Computed values

| crystal | space group | system | theory | depth of the Ce³⁺ 5d level below the conduction band minimum [eV] |
|---|---|---|---|---|
| triclinic Gd9La7Si8O40 | P1, triclinic | site: La1 | r2SCAN+U, at the excited state's structure | 0.75 |